CoNi₂CuSn₄ (#156), shear strain of +2.25% between the [0001] and [112̄0] directions
functional: DFT (LDA)
DOS near E_F (about ±0.2 eV): 0.574 states/eV per atom
strain energy per atom: 2.359 meV atom⁻¹
shear component of the stress tensor: 2.042 GPa

BaCdPt (#129), +2.4% biaxial strain parallel to (001)
functional: DFT-HSE06
DOS near E_F (about ±0.2 eV): 0.208 states/eV per atom

YPd2Zn (Pmma)
functional: rMS-RPBEl
DOS near E_F (about ±0.2 eV): 0.491 states/eV per atom

PdAuBi₂ (#164), 2 GPa
functional: WC
DOS near E_F (about ±0.2 eV): 0.434 states/eV per atom
Fermi-surface average of v_F: 7.350 10⁵ m/s
G_Hill: 23.82 GPa
modulus of elasticity (Hill average): 66.36 GPa
stiffness matrix element C11: 128.9 GPa
stiffness matrix element C12: 101.7 GPa

Zn₄S₂SeTe (#160)
functional: DFT-PBEsol
DOS near E_F (about ±0.2 eV): 0.182 states/eV per atom

SrC₆ (#221)
functional: MS2
remark: doubtful
DOS near E_F (about ±0.2 eV): 0.351 states/eV per atom

NbPt₂Al₅ (#139)
functional: DFT (LDA)
DOS near E_F (about ±0.2 eV): 0.415 states/eV per atom

hexagonal Pd₂Si
functional: DFT (LDA)
DOS near E_F (about ±0.2 eV): 0.200 states/eV per atom

TaNi₃ (#59), -1% biaxial strain parallel to (001)
functional: OFR2
DOS near E_F (about ±0.2 eV): 0.606 states/eV per atom

HfNb₂Si₂C₅ (#160), -4.5% biaxial strain parallel to (0001)
functional: DFT-r2SCAN
DOS near E_F (about ±0.2 eV): 0.404 states/eV per atom
strain energy per atom: 68.38 meV atom⁻¹
avg. in-plane stress (+ = tension): -19.89 GPa

SbTe (Fm-3m)
functional: DFT-r2SCAN
DOS near E_F (about ±0.2 eV): 0.612 states/eV per atom
Fermi-surface average of v_F: 13.98 10⁵ m/s

ScAgNiGa (#186)
functional: DFT-HSE06
DOS near E_F (about ±0.2 eV): 0.362 states/eV per atom

CoNiMn₂ (#187)
functional: DFT-PBEsol
remark: doubtful: two programs disagree under PBEsol
DOS near E_F (about ±0.2 eV): 1.429 states/eV per atom

Co₂Pt₂Ni₃ (#166), -3.6% [11̄00] uniaxial strain
functional: DFT-PBEsol
DOS near E_F (about ±0.2 eV): 1.256 states/eV per atom
spin polarisation of the electronic states near the Fermi level: -72.56 %
max. atomic spin moment m_s: 1.811 Bohr magnetons
strain energy per atom: 17.69 meV atom⁻¹
uniaxial stress (tension positive): -13.07 GPa

PbSe (Pm-3m)
functional: DFT-HSE06
DOS near E_F (about ±0.2 eV): 0.229 states/eV per atom
Fermi-surface average of v_F: 4.900 10⁵ m/s

U₂Zr (#191)
functional: OFR2
DOS near E_F (about ±0.2 eV): 1.988 states/eV per atom
Fermi-surface average of v_F: 2.004 10⁵ m/s

TiNb₂Pb (#131)
functional: LDA (VWN)
DOS near E_F (about ±0.2 eV): 1.639 states/eV per atom
max. atomic spin moment m_s: 0.000 Bohr magnetons

BaAg2 (P6/mmm)
functional: mBEEF
DOS near E_F (about ±0.2 eV): 0.376 states/eV per atom
Fermi-surface average of v_F: 6.586 10⁵ m/s

L12 NbCo₃ (#221)
functional: SCAN
DOS near E_F (about ±0.2 eV): 0.696 states/eV per atom
Fermi-surface average of v_F: 3.047 10⁵ m/s

Lu₃InC (#221)
functional: DFT-PBEsol
DOS near E_F (about ±0.2 eV): 0.138 states/eV per atom

Os₄IrCoSi₂ (#115)
functional: DFT-HSE06
DOS near E_F (about ±0.2 eV): 0.461 states/eV per atom

Co₄Ga (#87)
functional: DFT-PBEsol
DOS near E_F (about ±0.2 eV): 1.345 states/eV per atom
spin polarisation of the electronic states near the Fermi level: -65.18 %
max. atomic spin moment m_s: 1.322 Bohr magnetons
magneto-crystalline anisotropy energy per atom (positive values indicate an easy axis): 0.101 meV atom⁻¹
MAE density (easy axis if positive): 1.498 MJ/m³
μ_orb of the most magnetic element: 0.067 Bohr magnetons

Au₄Ag₄Ge (#139)
functional: DFT-HSE06
DOS near E_F (about ±0.2 eV): 0.244 states/eV per atom

BaMoSe₃ (#221)
functional: AM05
DOS near E_F (about ±0.2 eV): 0.693 states/eV per atom